Simulation summary

When V_O near the orthorhombic Hf₀.₅Zr₀.₅O₂(100)/amorphous Al₂O₃ interface (interface 1, 2.1 Å deep in orthorhombic Hf₀.₅Zr₀.₅O₂, 2 bonds to Hf and 1 to Zr) is calculated with DFT-HSE06 (remark: one site in one model), the total spin magnetization in charge state 0 is 0.00 μB and the shortest distance between neighbouring atoms across the vacancy, Zr-Hf, charge state 0 is 3.51 Å.
We ran DFT-HSE06 on near-interface N_O in an a-HfO₂/a-InGaZn₄O₇ stack (3-coordinated site (all Hf) in amorphous HfO₂, 0.7 Å away from interface 2) (remark: one site in one model) and found that its total spin magnetization in charge state -1 is 0.00 μB, its d(N–Zn), shortest bond of the N atom, q = -1 is 2.069 Å and its IAO charge of the N atom, charge state -1 is -1.07 e.
When a Si vacancy near the interface of Al2O3 on 4H-SiC(0001) (5.9 Å into the 4H-SiC from interface 1, the Si face, (0001), of 4H-SiC against Al2O3, at a site bonded to 4 C) is calculated with DFT-HSE06 (remark: one site in one model), the total spin magnetization in charge state -3 is 1 μB, the minimum carbon–carbon separation across the vacancy in the -3 charge state is 3.37 Å and the largest Hirshfeld atomic magnetic moment, on C, in charge state -3 is 0.55 μB.
We ran DFT-HSE06 on an O vacancy near the interface of monoclinic ZrO2(001) on amorphous SiO2 (0.6 Å into the amorphous SiO2 from interface 2, at a site bonded to 1 Si + 1 Zr) (remark: one site in one model) and found that its total spin magnetization in charge state +2 is 0.00 μB and its shortest distance between neighbouring atoms across the vacancy, Si-Zr, charge state +2 is 3.85 Å.